Simulation summary

| Formula | Space group | System | Functional | Result |
|---|---|---|---|---|
| V₂FeBe₃ intermetallic | P6₃/mmc | spin polarization neglected | DFT (r2SCAN) | computed E_gap 0.00 eV |
| ClHORb₂ | P2₁/m | - | G0W0 with the Bethe-Salpeter equation (from r2SCAN) | computed G0W0+BSE optical gap 5.78 eV; lowest zero-momentum exciton energy E_X (G0W0/BSE) 5.84 eV; computed exciton binding energy E_b accounted for in the optical band gap 1.13 eV |
| La2GaMoO6 | P21/c | - | DFT (r2SCAN) | magnetic moment 0.00 μB/atom |
| Fe4BP | Pmn21 | - | DFT (r2SCAN) | density ρ 7.16 g cm⁻³; energy relative to the most stable decomposition products 43 meV atom⁻¹; atomisation energy per atom 4.95 eV atom⁻¹; electronic DOS g(E_F) 0.43 per eV per atom |